{"formula": "InPtGd", "sg": "P-62m", "xc": "DFT (PBE)", "magnetic moment [μB per atom]": 0.00}